DFT results

Task: estimate the transition-state theory on HSE06-D3(BJ)//r2SCAN+rVV10 result for Si2Cl6 adsorbed on a full inhibitor layer of (dimethylamino)trimethylsilane (bound by SiMe3(NMe2) + H* → SiC3H9* + C2H7N; 2.8 per nm²), less one molecule per cell, on amorphous SiO2 with 4.1 OH per 100 Å² of surface (1.45 nm² cell) (remark: not checked against measurements; one patch of a glass that a learned potential made; the slab has a lower form; with estimated vibrations).
Answer: log10 of the rate constant of molecular desorption in s⁻¹ (250 °C) 11.6 and log10 of the rate constant of molecular desorption in s⁻¹ (400 °C) 12.8

Task: estimate the transition-state theory on r2SCAN+rVV10 result for H2 adsorbed on amorphous Si3N4 with 4.3 NH2 and 4.3 NH per nm², carrying the product of N-H* + MoOF4 → N-MoOF3* + HF (1.16 nm² cell) (remark: not checked against measurements; one patch of a glass that a learned potential made; the slab has a lower form).
Answer: log10 of the rate constant of molecular desorption in s⁻¹ (350 °C) 13.0 and log10 of the rate constant of molecular desorption in s⁻¹ (450 °C) 13.0

Q: What does transition-state theory on HSE06-D3(BJ)//r2SCAN+rVV10 give for tricarbonyl(cycloheptatriene)molybdenum adsorbed on Si(100)-(2×1), with one H on each dimer atom (1.18 nm² cell) (remark: not checked against measurements)?
A: The log10 of the rate constant of molecular desorption in s⁻¹ (150 °C) is 10.9 and the log10 of the rate constant of molecular desorption in s⁻¹ (250 °C) is 12.3.

Task: estimate the transition-state theory on optB88-vdW//r2SCAN+rVV10 result for tricarbonyl(trimethylenemethane)ruthenium adsorbed on a full inhibitor layer of benzenethiol (bound by PhSH → C6H5S* + ½ H2; 5.4 per nm²) on Cu (111), bare (1.48 nm² cell) (remark: not checked against measurements; with estimated vibrations).
Answer: log10 of the rate constant of molecular desorption in s⁻¹ (150 °C) 12.3